DFT results

| Formula | Symmetry | System | Method | Result | experimental value |
|---|---|---|---|---|---|
| Sr3HfZr2O9 | P4/mmm | +1% uniaxial strain along [001] | HSE06@PBE | theoretical direct band gap 5.612 eV | - |
| gallium aluminum phosphide GaAl$_2$P$_3$ | P3m1 | using the GaAl$_2$As$_3$ cell parameters | PBEsol | static dielectric constant ε$_0$ 13 | - |
| As$_2$Se$_3$ | C2/m | under biaxial strain of -1% in the (100) plane | r2SCAN | theoretical bandgap energy 0.6 eV | unstrained As2Se3 (amorphous): optical gap = 1.76 eV (Tauc plot) |
| L12 NbRu3 | Pm-3m | -2.4% biaxial strain in the (001) plane | PBEsol | density ρ 11.77 g/cm3; average nearest-neighbor distance 2.657 Å; minimum first-shell distance around Nb 2.657 Å; d$_{max}$ from Nb to its first coordination shell 2.728 Å; strain along the (001) plane normal 2.767 % | - |